First-principles data

LDA gives the neutral point defect H(i) in ordered Sn0.5Ge0.5O [P4/nmm, #129] (32-atom host supercell, chemical potentials taken from the elemental phases) (remark: doubtful: it includes the strain energy of another functional's geometry) a formation energy of 1.0 eV.
PET-OMat-S (machine-learned potential) predicts that a neutral La vacancy (8-fold site) in La3InSn3 [P-1] (28-atom cell, from the pure elements) has a formation energy of 2.5 eV.
mBEEF predicts that the neutral point defect Se(Te) in ordered ZnSe0.75Te0.25 [I-42m, #121] (32-atom host supercell, chemical potentials taken from the elemental phases) (remark: doubtful: it includes the strain energy of another functional's geometry) has a formation energy of -0.6 eV.
GGA-PBEsol predicts that the neutral point defect v(O) (site 3 of 3) in V2O5 [Fdd2, #43] (O-rich case, periodic cell with 28 atoms) has a formation energy of 2.6 eV.